Relaxed structures from a DFT study of Ruddlesden-Popper Sr4Ti3O10 with 2 La for Sr and 2 Sc for Ti in 2 formula units; lowest arrangement found, stress-free

They can include metastable forms, forms that only their symmetry keeps from distorting, and reference structures, such as a clean host or a free molecule. Many lattices were held, and may come from another functional. Learned potentials proposed many of the starting structures, and made any amorphous part.

A crystal, started in the Ruddlesden–Popper n = 3 structure (2 La, 20 O, 2 Sc, 6 Sr and 4 Ti atoms), loosely relaxed in PBEsol with the lattice free:
34
Lattice="3.9284 3.9277 -0.0005 3.9312 -3.9305 0.0003 -1.9638 -1.9624 -14.1696" pbc="T T T"
O 0.062 -1.648 -13.876
O 2.276 -0.063 -13.888
O 2.17 -2.288 -12.248
O 5.576 -1.768 -12.164
La 0.139 0.125 -12.213
La 4.061 0.137 -12.223
O -0.051 -1.699 -10.508
O 2.245 0.062 -10.511
Sc 1.985 -1.961 -10.155
Ti 5.882 -1.94 -10.151
O 1.679 -3.993 -10.071
O 3.999 -2.28 -10.068
Sr -0.025 -0.097 -8.354
Sr 3.837 -0.04 -8.365
O 2.151 1.836 -8.231
O 1.845 -1.766 -8.122
O 3.84 -3.801 -5.917
O 4.062 -0.111 -5.916
Sr 1.952 -2.033 -5.728
Sr 5.828 -1.998 -5.735
O 1.977 -0.029 -4.086
O 3.895 1.952 -4.085
Ti -0.053 -0.069 -3.984
Ti 3.873 -0.057 -4.011
O 3.936 -1.957 -3.84
O 5.893 -0.006 -3.838
O 0.194 -0.13 -2.071
Sr 1.911 -2.02 -2.043
O 3.798 0.182 -1.978
Sr 1.915 1.901 -2.044
O 3.535 -1.905 -0.17
O 5.83 -0.375 -0.173
Ti 3.967 -0.02 -0.066
Sc 3.942 -3.909 -0.045

A crystal, started in the Ruddlesden–Popper n = 3 structure (2 La, 20 O, 2 Sc, 6 Sr and 4 Ti atoms), loosely relaxed in PBEsol with the lattice free:
34
Lattice="3.9087 3.9166 -0.0156 3.9209 -3.9288 0.0073 -1.9393 -1.9168 -14.2174" pbc="T T T"
O 2.423 -3.945 -14.214
O 1.608 0.107 -14.1
O -0.02 -2.284 -13.946
La 3.937 -3.848 -12.255
O 5.643 -1.853 -12.252
La 3.943 -0.039 -12.256
O 2.303 -1.999 -12.237
O -0.034 -1.602 -10.502
O 2.325 0.089 -10.405
O 1.638 -3.964 -10.251
Sc 1.982 -1.947 -10.181
Ti 1.962 1.978 -10.194
O 4.015 -2.301 -10.125
Sr 0.019 -0.07 -8.381
Sr 3.9 -0.007 -8.388
O 2.137 1.946 -8.269
O 1.861 -1.831 -8.134
O 3.824 -3.875 -5.917
O 4.027 -0.093 -5.937
Sr 2.008 -1.965 -5.734
Sr 5.902 -1.913 -5.74
O 1.965 0.031 -4.091
Ti 0.054 0.046 -4.019
Ti 3.959 0.04 -3.994
O 3.957 1.96 -4.033
O 3.921 -1.98 -3.902
O 5.896 -0.031 -3.856
O 3.764 0.035 -2.078
Sr 2.002 -1.907 -2.044
O 0.17 -0.082 -1.968
Sr 2.005 2 -2.028
O 5.968 0.417 -0.158
Ti 3.933 -3.915 -0.048
Sc 3.937 -0.001 -0.044

A crystal, started in the Ruddlesden–Popper n = 3 structure (2 La, 20 O, 2 Sc, 6 Sr and 4 Ti atoms), loosely relaxed in PBEsol with the lattice free:
34
Lattice="3.9253 3.93 -0.0007 3.9286 -3.9333 0.0023 -1.9656 -1.9595 -14.1763" pbc="T T T"
O -0.073 -1.64 -13.875
O 2.27 0.076 -13.856
La 4.053 -3.773 -12.2
O 2.147 -2.3 -12.183
O 5.57 -1.741 -12.193
La 4.036 0.158 -12.199
O -0.068 -1.681 -10.481
O 2.227 0.082 -10.499
O 3.988 -2.263 -10.064
Sc 1.969 -1.945 -10.132
Ti 5.87 -1.922 -10.127
O 1.666 -3.985 -10.033
Sr -0.034 -0.075 -8.345
Sr 3.819 -0.027 -8.335
O 2.129 1.845 -8.217
O 1.837 -1.742 -8.095
O 3.814 -3.799 -5.892
O 4.059 -0.089 -5.899
Sr 1.934 -2.025 -5.706
Sr 5.818 -1.978 -5.712
O 1.948 -0.019 -4.065
O 3.885 1.983 -4.067
Ti 3.87 -3.985 -3.99
Ti 3.857 -0.047 -3.963
O 3.925 -1.963 -3.818
O 5.895 0.004 -3.816
O 3.796 0.2 -2.054
Sr 1.897 -2.01 -2.022
Sr 5.834 -2.014 -2.016
O 0.18 -0.131 -1.951
O 3.549 -2.03 -0.162
O 5.951 -0.386 -0.136
Ti 3.91 -3.884 -0.043
Sc 3.943 0.018 -0.025

A crystal, started in the Ruddlesden–Popper n = 3 structure (2 La, 20 O, 2 Sc, 6 Sr and 4 Ti atoms), relaxed in PBEsol with the lattice free:
34
Lattice="3.917 3.9088 0.019 3.9281 -3.9199 0.0005 -1.9938 -1.9878 -14.2298" pbc="T T T"
O 0.01 -1.55 -14.055
O 2.282 -0.053 -13.951
O 2.006 -2.206 -12.272
La 3.844 -3.881 -12.243
O 5.752 -1.674 -12.179
La 3.942 0.022 -12.231
O 1.595 0.1 -10.481
O -0.09 -2.26 -10.412
Sc 1.94 -1.914 -10.176
Ti 5.859 -1.905 -10.165
O 3.955 -1.565 -10.223
O 2.302 -3.939 -10.133
Sr 0.06 0.053 -8.361
Sr 3.917 0.087 -8.365
O 1.979 1.847 -8.233
O 1.813 -1.804 -8.133
O 3.867 -3.752 -5.916
O 3.997 -0.049 -5.906
Sr 1.958 -1.938 -5.725
Sr 5.823 -1.926 -5.717
O 3.877 1.997 -4.054
Ti 3.872 -3.906 -3.976
O 1.964 0.025 -4.015
Ti 3.871 0.02 -3.995
O 5.87 0.06 -3.869
O 3.936 -1.901 -3.838
O 0.094 -0.08 -2.054
Sr 5.833 -1.955 -2.003
Sr 1.896 -1.937 -2.033
O 3.855 0.202 -1.953
O 3.474 -1.852 -0.115
Sc 3.909 -3.875 -0.024
O 5.803 -0.375 -0.002
Ti 3.907 0.024 -0.032

A crystal, started in the Ruddlesden–Popper n = 3 structure (2 La, 20 O, 2 Sc, 6 Sr and 4 Ti atoms), relaxed in r2SCAN+rVV10 with the lattice free:
34
Lattice="3.9203 3.9158 0.0146 3.9285 -3.9241 0.0004 -1.9872 -1.9837 -14.2945" pbc="T T T"
O 0.022 -1.542 -14.135
O 2.299 -0.041 -14.069
La 3.866 -3.873 -12.301
O 2.018 -2.137 -12.332
La 3.935 0.023 -12.293
O 5.758 -1.732 -12.24
O 1.602 0.103 -10.491
O -0.087 -2.26 -10.447
O 3.962 -1.571 -10.275
O 2.3 -3.943 -10.223
Sc 1.942 -1.915 -10.221
Ti 5.864 -1.906 -10.217
Sr 3.968 -3.869 -8.398
Sr 3.919 0.079 -8.4
O 1.98 1.892 -8.275
O 1.845 -1.83 -8.17
O 3.875 -3.795 -5.94
O 3.975 -0.02 -5.928
Sr 1.955 -1.928 -5.751
Sr 5.846 -1.92 -5.751
Ti 3.887 -3.897 -3.992
O 1.963 0.029 -4.019
Ti 3.884 0.031 -4.011
O 3.882 2.001 -4.04
O 3.935 -1.903 -3.885
O 5.871 0.061 -3.901
O 0.073 -0.047 -2.067
Sr 1.911 -1.932 -2.038
Sr 5.847 -1.943 -2.022
O 3.861 0.165 -1.966
O 3.485 -1.85 -0.077
Sc 3.913 -3.874 -0.031
O 5.807 -0.366 -0.006
Ti 3.912 0.03 -0.038

A crystal, started in the Ruddlesden–Popper n = 3 structure (2 La, 20 O, 2 Sc, 6 Sr and 4 Ti atoms), relaxed in LDA with the lattice free:
34
Lattice="3.8747 3.8682 0.0183 3.8877 -3.8813 0.0007 -1.9718 -1.9659 -14.1191" pbc="T T T"
O 0.009 -1.521 -13.953
O 2.271 -0.05 -13.874
O 1.991 -2.144 -12.177
La 3.815 -3.838 -12.144
O 5.687 -1.696 -12.083
La 3.89 0.018 -12.134
O 1.577 0.099 -10.375
O -0.085 -2.241 -10.326
O 2.291 -3.896 -10.079
Sc 1.921 -1.896 -10.091
Ti 5.799 -1.889 -10.082
O 3.915 -1.543 -10.138
Sr 0.05 0.052 -8.294
Sr 3.876 0.084 -8.293
O 1.961 1.848 -8.161
O 1.8 -1.799 -8.064
O 3.819 -3.731 -5.876
O 3.947 -0.047 -5.864
Sr 1.94 -1.914 -5.678
Sr 5.772 -1.899 -5.675
O 1.934 0.02 -3.984
Ti 3.842 0.028 -3.961
O 3.829 1.971 -4.012
Ti 3.847 -3.854 -3.947
O 3.892 -1.89 -3.817
O 5.8 0.056 -3.84
Sr 1.882 -1.913 -2.017
Sr 5.781 -1.931 -1.995
O 0.085 -0.073 -2.038
O 3.808 0.18 -1.945
O 3.424 -1.836 -0.092
Sc 3.869 -3.834 -0.027
O 5.741 -0.385 -0.009
Ti 3.866 0.026 -0.034
